BiSbTe3, nanosheet, biaxially strained in plane by +3% by GGA-PBEsol → ionization energy 5.3 eV
gallium(II) selenide (GaSe), nanosheet, biaxially strained in plane by -2% by r²SCAN → ionization energy 6.2 eV
Sn2SO, nanosheet by HSE06@PBE (remark: doubtful) → ionization energy 5.4 eV
GeSb2Se4, sheet by GGA-PBE (remark: doubtful) → ionization energy 4.8 eV
tungsten(IV) selenide (WSe2), nanosheet by rev-vdW-DF2 → ionization energy 5.3 eV
CuTe2Cl, nanosheet, biaxially strained in plane by +2.4% by WC → ionization energy 5.1 eV
tungsten telluride (WTe2), nanosheet by r²SCAN → ionization energy 4.9 eV
gallium(II) telluride (GaTe), nanosheet by r2SCAN+rVV10 → ionization energy 5.6 eV
titanium(IV) sulfide (TiS2), nanosheet by rSCAN → ionization energy 6.2 eV
WMoNb2S8, nanosheet, biaxially strained in plane by -0.5% by GGA-PBE → ionization energy 5.9 eV
zirconium(IV) selenide (ZrSe2), nanosheet, uniaxial strain εyy = +1.5%, y in-plane and ⊥ shortest lattice vector by HSE06@PBE → ionization energy 5.9 eV
ZrMo2O8, sheet, +1.6% uniaxial strain in its plane, at right angles to a shortest lattice vector by PBE+U → ionization energy 8.8 eV
TiSSe, nanosheet, cell parameters taken from ZrSSe by PBE+SOC → ionization energy 5.7 eV
MoWSe4, nanosheet, biaxially strained in plane by +1% by GGA-PBE → ionization energy 5.3 eV
antimony tritelluride (Sb2Te3), nanosheet by DFT-LDA → ionization energy 5.1 eV
Sn2S3Se, sheet by DFT-LDA (remark: doubtful) → ionization energy 6.4 eV